Computed values

Task: estimate the r2SCAN+rVV10 result for a shorted capacitor of wurtzite Al0.67Sc0.33N (0001) on Mo(110) and under Ti-ended TiN(111) (8 cation planes thick, ordered alloy with zigzag chains of the rarer cation, bcc Mo and rock-salt TiN strained to fit the film, abrupt single-domain model, polarized toward the top interface, planes counted from the interface that the polarization points away from) (remark: not checked against measurements; the top electrode is strained by up to 5.6%).
Answer: local cation–anion polar displacement normal to the interface at cation plane 7 0.52 angstrom and local cation–anion polar displacement normal to the interface at cation plane 8 0.55 angstrom

Q: What does r2SCAN+rVV10 give for a shorted capacitor of wurtzite Al0.67Sc0.33N (0001) on Pt(111) and under Ti(0001) (8 cation planes thick, ordered alloy with zigzag chains of the rarer cation, fcc Pt and hcp Ti strained to fit the film, single domain, polarized toward the top interface, planes counted from the interface that the polarization points away from) (remark: not checked against measurements; an electrode reconstructed; an interface reacted)?
A: The local cation–anion polar displacement normal to the interface at cation plane 7 is 0.54 angstrom and the local cation–anion polar displacement normal to the interface at cation plane 8 is -2.29 angstrom.

Q: What does r2SCAN+rVV10 give for a shorted capacitor of tetragonal (P4mm) PbZr0.5Ti0.5O3 (001) between Ru(0001) electrodes (11 cation planes thick, ending in (Zr,Ti)O2, ordered alloy, hcp Ru strained to fit the film, abrupt single-domain model, planes counted from the interface that the polarization points away from) (remark: not checked against measurements)?
A: The local cation–anion polar displacement normal to the interface at cation plane 7 is 0.35 angstrom, the local cation–anion polar displacement normal to the interface at cation plane 8 is 0.46 angstrom, the local cation–anion polar displacement normal to the interface at cation plane 9 is 0.35 angstrom, the local cation–anion polar displacement normal to the interface at cation plane 10 is 0.44 angstrom and the local cation–anion polar displacement normal to the interface at cation plane 11 is 0.33 angstrom.

Task: estimate the r2SCAN+rVV10 result for a shorted capacitor of wurtzite AlN (0001) on Pt(111) and under Ti-ended TiN(111) (8 cation planes thick, fcc Pt and rock-salt TiN strained to fit the film, abrupt single-domain model, polarized toward the top interface, planes counted from the interface that the polarization points away from) (remark: not checked against measurements; an electrode reconstructed).
Answer: local cation–anion polar displacement normal to the interface at cation plane 7 0.57 angstrom and local cation–anion polar displacement normal to the interface at cation plane 8 0.61 angstrom

Task: estimate the r2SCAN+rVV10 result for the TiN/Al0.67Sc0.33N/TiN stack in short circuit ((0001)-oriented wurtzite film, Ti-terminated (111) electrodes) (8 cation planes thick, ordered alloy with zigzag chains of the rarer cation, rock-salt TiN strained to fit the film, single domain, with Al in place of the metal of the electrode's first plane at its top interface, polarized toward the top interface, planes counted from the interface that the polarization points away from) (remark: not checked against measurements; the electrode is strained by up to 5.6%).
Answer: local cation–anion polar displacement normal to the interface at cation plane 7 0.52 angstrom and local cation–anion polar displacement normal to the interface at cation plane 8 0.58 angstrom

Q: What does r2SCAN+rVV10 give for a shorted capacitor of wurtzite Al0.86Sc0.14N (0001) between Rh(111) electrodes (8 cation planes thick, ordered alloy with zigzag chains of the rarer cation, fcc Rh strained to fit the film, abrupt single-domain model, planes counted from the interface that the polarization points away from) (remark: not checked against measurements)?
A: The local cation–anion polar displacement normal to the interface at cation plane 7 is 0.57 angstrom and the local cation–anion polar displacement normal to the interface at cation plane 8 is 0.60 angstrom.

Task: estimate the r2SCAN+rVV10 result for a wurtzite Al0.67Sc0.33N(0001) film sandwiched between two Mo(110) electrodes under short-circuit boundary conditions (8 cation planes thick, ordered alloy with zigzag chains of the rarer cation, bcc Mo strained to fit the film, single domain, with Ti in place of the metal of the electrode's first plane at its top interface, polarized away from the top interface, planes counted from the interface that the polarization points away from) (remark: not checked against measurements).
Answer: local cation–anion polar displacement normal to the interface at cation plane 7 0.53 angstrom and local cation–anion polar displacement normal to the interface at cation plane 8 0.56 angstrom